{"formula": "NaCoHf2F11", "sg": "C2/m", "xc": "r2SCAN", "magnetization M [μB per atom]": 0.20}
{"formula": "Fe5CuSe6", "sg": "R-3", "case": "on the lattice of Mn5CuSe6", "xc": "PBE", "magnetization M [μB per atom]": 1.32}